Simulation summary

monoclinic ordered Sc0.875In0.125N (C2/m), neutral scandium vacancy (V(Sc)) (site 4 of 4), 32 atoms per supercell by PBE → mean outward displacement of first-shell atoms from the defect site 0.139 Å, largest host-atom relaxation distance 0.145 Å
FeB-type titanium monosilicide (001) (Pnma), 7.4 Å thin film by PBEsol → electronic density of states near the Fermi level (within about 0.2 eV) 1.035 states/eV per atom
orthorhombic Nb2O5 (niobia) (Pmmn) by PBE → E_form -2.71 eV atom⁻¹; vs experimental value: Nb2O5 (phase not stated): formation enthalpy = -463.2 kcal/mol (298 K)
orthorhombic ordered CdS0.875Se0.125 (Cmmm), neutral sulfur vacancy (V(S)) (site 2 of 3), 32-atom cell, μi = μi(pure element) by MACE-MPA-0 (machine-learned potential) → formation energy E_f 1.56 eV
rutile chromium dioxide (100), 4.4 Å thin film by PBE → electronic density of states near the Fermi level (within about 0.2 eV) 0.328 states/eV per atom, spin polarization around the Fermi energy 100 %, largest local magnetic moment (spin contribution) 2.067 Bohr magnetons
cubic Cu4OSe (P-43m) by HSE06 → calculated bandgap 2.56 eV
rhombohedral Pt3CuAl4 (R3), aluminum-site cadmium (Cd(Al)) (next to 2 Cu and 5 Pt), doped with 12.5% cadmium by PBE → electronic density of states near the Fermi level (within about 0.4 eV) 0.163 states/eV per atom
monoclinic MoTe2 (molybdenum ditelluride) (P21/m), free-standing 2D crystal, layer number N = 1 by PBE+D3(BJ) → energy of cleavage 0.59 J/m²
half-Heusler ZrCoBi (110), 10.9 Å thin film by PBE → electron affinity (EA) 3.84 eV
Rh₂Bi (Fm-3m), Al at the Bi position, on 1 of 8 sublattice sites by r2SCAN → substitutional energy -1.18 eV
CdNi2O4 (Fd-3m) by WC → magnetization M 0.28 μB/atom
wurtzite indium(III) antimonide (10-10), 11.9 Å thin film by r2SCAN → surface energy γ 0.38 J/m²
cubic CeAl3 (cerium trialuminide) (Pm-3m) by PBEsol → average volume per atom 19.8 A^3/atom
monoclinic SbPO4 (antimony(III) phosphate) (P21/m), free-standing 2D crystal, layer number N = 1 by r²SCAN+rVV10 → ionization potential (IP) 6.98 eV
Na2LiN3O6 (Imm2), (010) surface, 5.1 Å film by r²SCAN+rVV10 (remark: doubtful: it includes the strain energy of another functional's geometry) → surface energy γ 0.36 J/m²
monoclinic YNbO4 (yttrium niobate) (P2/c), (001) face, 5.3 Å thin film by PBEsol → electron affinity (EA) 3.17 eV